Computed values

Fm-3m LiI(110) on I-42d CuInS2(101) / r2SCAN+rVV10 with HSE06 band edges / valence band lineup (LiI measured from CuInS₂): -1.39 eV / conduction band lineup (LiI measured from CuInS₂): 2.38 eV
Ge₂ON₂(110) [Cmc2₁]/4H SiC(11-20) / r2SCAN+rVV10 with HSE06 band edges / valence band lineup (Ge₂ON₂ measured from SiC): -2.12 eV / conduction band lineup (Ge₂ON₂ measured from SiC): -0.803 eV
SnO₂(100) [P4₂/mnm]/SiO₂(001) [P4₁2₁2] / r2SCAN+rVV10 with HSE06 band edges / valence band lineup (SnO₂ measured from SiO₂): 0.0866 eV / conduction band lineup (SnO₂ measured from SiO₂): -4.62 eV
MgO(100) [Fm-3m]/WSe₂(0001) [P6₃/mmc] / r2SCAN+rVV10 with HSE06 band edges / valence band lineup (MgO measured from WSe₂): -1.21 eV / conduction band lineup (MgO measured from WSe₂): 4.07 eV
Zn₂SnO₄(001) [Imma] [spinel (100)]/SiB₃(100) [Imma], fit 3 / r2SCAN+rVV10 with HSE06 band edges / valence band lineup (Zn₂SnO₄ measured from SiB₃): -1.73 eV / conduction band lineup (Zn₂SnO₄ measured from SiB₃): -1.10 eV
SrF₂(111) [Fm-3m]/Na₂Te(110) [Fm-3m], fit 2 / r2SCAN+rVV10 with HSE06 band edges / valence band lineup (SrF₂ measured from Na₂Te): -5.01 eV / conduction band lineup (SrF₂ measured from Na₂Te): 1.34 eV
YCrO₃(100) [Pnma]/SiC(110) [F-43m] / r2SCAN+rVV10 with HSE06 band edges / valence band lineup (YCrO₃ measured from SiC): -1.75 eV / conduction band lineup (YCrO₃ measured from SiC): 0.455 eV
CsN₃(100) [I4/mcm]/TeO₂(110) [P4₁2₁2] / r2SCAN+rVV10 with HSE06 band edges / valence band lineup (CsN₃ measured from TeO₂): 0.0146 eV / conduction band lineup (CsN₃ measured from TeO₂): 1.29 eV
Fm-3m NaCl(100) on P-3m1 Mg3Sb2(0001) / r2SCAN+rVV10 with HSE06 band edges / valence band lineup (NaCl measured from Mg₃Sb₂): -4.89 eV / conduction band lineup (NaCl measured from Mg₃Sb₂): 1.28 eV
RbLaSe₂(11-20) [R-3m]/As₂Te₃(001) [C2/m] / r2SCAN+rVV10 with HSE06 band edges / valence band lineup (RbLaSe₂ measured from As₂Te₃): -1.02 eV / conduction band lineup (RbLaSe₂ measured from As₂Te₃): 1.18 eV
BPO₄(100) [I-4]/BAsO₄(100) [I-4] / r2SCAN+rVV10 with HSE06 band edges / valence band lineup (BPO₄ measured from BAsO₄): -0.0882 eV / conduction band lineup (BPO₄ measured from BAsO₄): 2.80 eV
GaO₂H(100) [Pnma]/AlO₂H(100) [Pnma] / r2SCAN+rVV10 with HSE06 band edges / valence band lineup (GaO₂H measured from AlO₂H): -0.520 eV / conduction band lineup (GaO₂H measured from AlO₂H): -2.85 eV